Calculated properties

- Pb4SSeTe2 [R-3m], As substituting for Se, 1 out of 4: r²SCAN unit-cell edge length a 4.433 Å, unit cell dimension c 43.71 Å, doped-site bond distance d_avg, averaged over the 6 nearest neighbours 3.012 Å, change in cell volume per atom -0.916 %
- ordered Ga0.5Al0.5Sb [C222], Te substituting for Sb, dopant: Te, 10%: r²SCAN unit-cell edge length a 3.230 Å, length of lattice vector b 7.660 Å, unit cell dimension c 7.706 Å, doped-site bond distance d_avg, averaged over the 6 nearest neighbours 3.074 Å, change in cell volume per atom 1.546 %